formula	symmetry	system	method	remark	result
Sc4Ir3	R-3m	-0.5% strain applied along the [11-20] axis	HSE06	-	V/N 18.5 A^3/atom
Ti3TaCd2C2	P3m1	-	PBEsol	without LO-TO splitting	highest phonon wavenumber at q = 0 (without LO–TO splitting) 677 1/cm
Al3B4N7	R3m	+1% uniaxial strain along [11-20]	r²SCAN	-	V/N 7.9 A^3/atom
Na2Li2TiS2O2	C2/m	at a pressure of 16 GPa	HSE06	-	optical absorption threshold at 10 per micron 2.459 eV; R(589 nm) 23.30 %; n(589 nm) 2.846; imaginary refractive index (589 nm) 0.226; n(193 nm) 2.024; imaginary refractive index (193 nm) 1.036
TaV2MoO6	R3	-	r²SCAN	-	ΔHf -2.41 eV/atom
AgAuGa2Se8	P-1	-	OFR2	-	density of states within about 0.4 eV of the Fermi energy 0.375 states/eV per atom
PbGeTeO6	P-6c2	using the BaGeTeO6 cell parameters	r²SCAN	-	hole eff. mass (directional harmonic avg.) 0.749 m0
W2Mo5	I4/mmm	-	EAM (force field)	-	elastic stiffness coefficient c44 123.8 GPa; Poisson's ratio (Voigt–Reuss–Hill average) 0.305; vL (polycrystal) 6.064 km/s; transverse sound velocity vt of the polycrystalline aggregate 3.212 km/s; ΘD (elastic) 426.2 K